We ran r²SCAN on an O vacancy plus added H and F near the interface between amorphous HfO₂ and the amorphous SiO₂ beneath it (1.2 Å into the amorphous HfO2 from interface 1) (remark: one site in one model; not checked against measurements) and found that its E_bind (free H and F atom reference, >0 = bound), q = +1 in both initial and final states is 7.67 eV, its E_bind (free H and F atom reference, >0 = bound), q = 0 in both initial and final states is 9.48 eV and its H+F co-passivation binding energy relative to one free atom of each (positive if bound), EF = E_VBM + Eg of amorphous HfO₂ is 9.48 eV.